DFT results

| formula | system | method | remark | result |
|---|---|---|---|---|
| underdense amorphous InGaZnO4 of density 5.53 g/cm³ | Zn atom (bonded to 4 O; 3.58 Å from the defect) at interstitial H (charge -1; as a hydroxyl; nearest metals Zn at 2.5 Å, Zn at 2.5 Å, In at 2.6 Å, Ga at 2.7 Å and Ga at 2.9 Å) | r2SCAN | not checked against measurements; a learned potential made the glass; metals trap two of the electrons, and in HSE06 such forms are almost never as stable as charge +1; without the cell's charged background, about 0.2 eV higher per unit of positive charge; with the core hole its sign may differ | Zn 1s binding energy shift without final-state effects, relative to the Zn average in the defect-free film -0.02 eV; initial-state ΔBE(Zn 1s) vs. the same atom without the defect 0.09 eV |
| bare C54-phase TiSi2(001) | C atom (bonded to 3 H and C; 2.5 Å above the adsorbate-free surface's top heavy atom) of intact adsorbed acetone, surface concentration Γ = 0.64 nm⁻² | r²SCAN+rVV10 | the thin slab distorts; the surface is metastable, as it has a lower form | minimum bond distance r_min(C–H) 1.09 Å; largest bonded C–H distance 1.11 Å; r(C-C) 1.52 Å |
| gas-phase ion-pair formation e⁻ + WCl5(OEt) → WCl5⁻ + OEt⁺ (rearranged) + e⁻ | - | r²SCAN-D4//ωB97X-D3(BJ) | not checked against measurements | thermochemical threshold Eth(0 K) 6.27 eV |
| cyclopentadienyl dissociation to cyclo[CCHCHCHCH] + H on CoSi(100) (Co/Si-terminated, all species adsorbed) | - | rev-vdW-DF2 | this method missed its lab check; the barrier may be too low, as DFT didn't follow the whole path | activation barrier relative to the adsorbed reactant 1.12 eV |
| a-SiO2 (4.1 OH/nm²) | C atom (in a molecule with no bond to the surface; bonded to 2 H, N and C) of intact adsorbed BuNH2, surface concentration Γ = 0.69 nm⁻² | r²SCAN on r²SCAN+rVV10 geometries | one small patch, and a learned potential made the glass; the surface is metastable, as it has a lower form | ground-state QTAIM charge of C 0.33 e; Bader charge of C with the core hole (hole charge included) -0.74 e; screening electrons gained by the adsorbate with the core hole (Bader count, which overstates charge transfer) 0.09 |
| gaseous (di-sec-butylamino)silane (SiH3(NsBu2)) | C atom (bonded to 3 H and C; C-C 1.53 Å; one of 2 alike), isolated molecule | r²SCAN+rVV10 | - | carbon–hydrogen bond length 1.09 Å |
| a 4-layer stack of MoSe2 in AbA CaC AbA BcB stacking | sites lettered from the bottom, anions in capitals | r²SCAN+rVV10 | not checked against measurements | zone-center VBM energy with the top-side vacuum level set to zero -5.303 eV; wavefunction weight on layer 1 from the bottom at the valence band edge Ev 6 %; wavefunction weight on layer 2 from the bottom at the valence band edge Ev 30 %; wavefunction weight on layer 3 from the bottom at the valence band edge Ev 47 %; wavefunction weight on layer 4 from the bottom at the valence band edge Ev 17 %; conduction band edge Ec at 0.56 of the Γ–K distance from the zone center, relative to the vacuum level on the upper side -4.174 eV |
| solid Fe(C8H18N)2 (C8H18N has SMILES CC(C)(C)[N-]C(C)(C)C) | molecules packed in space group P212121, Z(primitive) = 4 | r²SCAN+rVV10//rev-vdW-DF2 | the same calculation in rev-vdW-DF2 missed its lab check on differences between like compounds; the crystal's structure is less sure, from a coarse mesh | sublimation energy excluding zero-point and thermal contributions 134.7 kJ mol⁻¹; enthalpy of sublimation at 298 K, estimated as the static sublimation energy minus 2RT 129.7 kJ mol⁻¹ |
| non-crystalline Ga-Zn oxide of metal composition Ga:Zn = 5:1 | Ga atom (bonded to 4 O; 3.69 Å from the defect) at interstitial H (charge +1; as a hydroxyl; nearest metals Ga at 2.4 Å, Zn at 2.4 Å, Ga at 2.6 Å, Ga at 3.1 Å and Ga at 3.2 Å) | HSE06 on r²SCAN geometries | such values missed their lab check; a learned potential made the glass | C_Q(⁷¹Ga) 12.4 MHz |
| zinc blende AlN doped with 41.7% Gd on the cation sites | σ = 0, single SQS configuration, Al28Gd20N48 | r²SCAN+rVV10 | not checked against measurements | cell parameter a 4.738 Å |
| adsorbed atomic O on (0001)-oriented ruthenium precovered with 1.3 × 10¹⁴ EtCp ligands/cm² | slab area 1.59 × 10⁻¹⁴ cm² per cell | rev-vdW-DF2 | this method missed its lab check on clean surfaces; the clean surface's cell may differ in width | shift in adsorption energy vs. the clean surface (positive if weaker) -0.04 eV |
| the gas-phase reaction EtCpH → EtCp + H | EtCpH: 1-ethylcyclopentadiene | a collision-limit estimate on r²SCAN-D4//PBE0-D3(BJ) with Lindemann falloff | not checked against measurements | common logarithm of an upper bound to k in s⁻¹ at 300 °C, N2 bath gas at 100 Pa -11.9 |
| zinc monoxide (ZnO) | N in an interstitial position (N(i)), charge +2, spin 1/2, about Cs symmetry, nucleus: Zn with 3 O at 1.89 to 1.96 Å and 1 N at 1.97 Å, 1.97 Å from the atom with the most spin | HSE06 | this charge is never the stable one; the isotropic part lacks core polarization | a_iso(⁶⁷Zn) -13.6 MHz; Zn-67 anisotropic HFCC A_dip (A∥ = A_iso + 2A_dip) 0.70 MHz |
| a stack of WS2, MoS2 and WS2 (bottom to top) in AbA BaB AbA stacking | sites lettered from the bottom, anions in capitals, strained to a common lattice | optB86b-vdW | not checked against measurements | vacuum-aligned VBM (upper-side vacuum) -5.496 eV; CBM energy referenced to the top-surface vacuum level -4.348 eV |
| BNB* dissociation to BN* + B* at the (110) surface of molybdenum | - | rev-vdW-DF2 | this method missed its lab check | activation barrier relative to the adsorbed reactant 1.14 eV |
| elemental silicon (Si) | Pt–C defect pair (Pt(Si)–C(i)), charge -1, spin 1/2, about Cs symmetry, nucleus: Si with 4 Si at 2.33 to 2.37 Å, 3.29 Å from the atom with the most spin, mean of 2 alike | PBEsol on HSE06 geometries | another electronic state than HSE06's | Voronoi spin population of the atom 0.007 electrons |